First-principles data

Within rev-vdW-DF2//r²SCAN+rVV10, the reaction O-[C3H9Si]* + Ru(EtCp)2 → O-Ru(EtCp)* + [C3H9Si]EtCp (Ru(EtCp)2 = bis(ethylcyclopentadienyl)ruthenium) at a full inhibitor layer of (dimethylamino)trimethylsilane (bound by SiMe3(NMe2) + H* → SiC3H9* + C2H7N; 3.1 per nm²) on hydroxylated (-111) surface of monoclinic HfO2 with terminal and bridging OH coverages of 2.3 and 2.3 nm⁻², respectively (lateral cell area: 1.31 nm²) (remark: not checked against measurements; from a constrained structure, not a true saddle) is found to have an E_TS relative to the separated reactants of 5.45 eV.